Computed values

Mg2Ga2Se2S3 (P1) by DFT (r2SCAN) -> bulk modulus K 39 GPa